Computed values

compound	space group	system	theory	remark	result	experiment
Ga3PAs2	I-4m2, tetragonal	-	LDA	-	directionally averaged hole effective mass (harmonic mean) 0.115 m_0; Hill-averaged shear modulus GH 49.18 GPa; isotropic Young's modulus in the Voigt–Reuss–Hill (VRH) scheme 122.1 GPa; elastic stiffness coefficient c11 153.1 GPa; elastic stiffness coefficient c12 27.53 GPa	-
HfZrTi2O8	P2, monoclinic	-	r²SCAN	-	cell volume per atom 11.3 Å3/atom	-
InSn2	P2, monoclinic	-	GGA-PBEsol	-	In-site bond length averaged over the 6 nearest neighbours 3.063 angstrom	-
NaPb2LaTi4O12	P-42m, tetragonal	-	SevenNet-0 (machine-learned potential)	-	cell volume per atom 12.2 Å3/atom	-
GaAs (gallium arsenide)	-	in the GaP lattice	GGA-PBEsol	-	electron effective mass 0.29 m_0	unstrained GaAs (F-43m): electron mass 0.068 m_e (Γ valley)
Cs2AgInCl6 double perovskite	Fm-3m	+2% uniaxial strain along [111]	LDA	-	calculated energy band gap 0.65 eV	-
SrCaTi2O6	I-42m	at 2 GPa	PET-MAD-S 1.6+D3(BJ) (machine-learned potential)	-	cell volume per atom 11.3 Å3/atom	-
TaMo3S6Se2	Imm2, orthorhombic	-	AM05	doubtful: it includes the strain energy of another functional's geometry	formation energy from the elements -0.94 eV atom⁻¹	-